Computed values

DFT-r2SCAN gives Hf2ZrC2N (#156) a B0 of 251 GPa.